Task: estimate the r2SCAN+rVV10 result for a free-standing (111) slab of monoclinic (P21/c) ZrO₂ with 6 cation layers (bare, doped with 1 La for Zr and 1 interstitial H per 49 Å² cell, dopants in the middle layers) (remark: not checked against measurements).
Answer: solution energy relative to hexagonal La₂O₃, H₂O and monoclinic ZrO₂ 0.665 eV per La and absolute change in vacuum-level offset upon doping 0.04 eV